First-principles data

Task: estimate the r2SCAN+rVV10 result for tin-119 Mössbauer spectra of Sn₂H₃CPO₃Cl₂ (P1̄, triclinic).
Answer: mean isomer shift δ with respect to CaSnO₃ or SnO₂ 3.61 mm/s

Task: estimate the r²SCAN result for tin-119 Mössbauer spectra of BiAm₃Sn₄O₁₄ (R3̄m, rhombohedral).
Answer: mean isomer shift δ with respect to CaSnO₃ or SnO₂ 0.14 mm/s

Q: What does r2SCAN+rVV10 give for the 119Sn Mössbauer spectrum of Sn3Sb (P4/mmm)?
A: The mean isomer shift δ with respect to CaSnO₃ or SnO₂ is 2.45 mm/s.

Q: What does r²SCAN give for tin-119 Mössbauer spectra of Ba₂IrAu₃Sn₄ (P4̄m2, tetragonal)?
A: The mean isomer shift δ with respect to CaSnO₃ or SnO₂ is 1.97 mm/s.

Q: What does r²SCAN give for tin-119 Mössbauer spectra of Pt₂CuSn₄ (R3̄m, rhombohedral)?
A: The mean isomer shift δ with respect to CaSnO₃ or SnO₂ is 1.97 mm/s.

Task: estimate the r²SCAN result for tin-119 Mössbauer spectra of Cu₂Sn₃ (P6₃/mmc, hexagonal).
Answer: mean isomer shift δ with respect to CaSnO₃ or SnO₂ 2.31 mm/s

Q: What does r²SCAN give for tin-119 Mössbauer spectra of MgFe₆Sn₆ (P6/mmm, hexagonal)?
A: The mean isomer shift δ with respect to CaSnO₃ or SnO₂ is 1.79 mm/s.

Q: What does r²SCAN give for tin-119 Mössbauer spectra of Sr₂Rh₄Sn₃Ge (P4̄m2, tetragonal)?
A: The mean isomer shift δ with respect to CaSnO₃ or SnO₂ is 1.74 mm/s.

Q: What does r²SCAN give for tin-119 Mössbauer spectra of La₂Rh₄CuSn₃ (P4̄m2, tetragonal)?
A: The mean isomer shift δ with respect to CaSnO₃ or SnO₂ is 1.70 mm/s.

Task: estimate the r²SCAN result for tin-119 Mössbauer spectra of Au₄In₃Sn₃ (Cm, monoclinic).
Answer: mean isomer shift δ with respect to CaSnO₃ or SnO₂ 2.46 mm/s

Q: What does r²SCAN give for tin-119 Mössbauer spectra of Cu₆ZnFe₂Sn₃S₁₂ (I4̄, tetragonal)?
A: The mean isomer shift δ with respect to CaSnO₃ or SnO₂ is 1.74 mm/s.

Q: What does r²SCAN give for tin-119 Mössbauer spectra of Nb₁₂PtSn₃ (Pmmm, orthorhombic)?
A: The mean isomer shift δ with respect to CaSnO₃ or SnO₂ is 1.41 mm/s.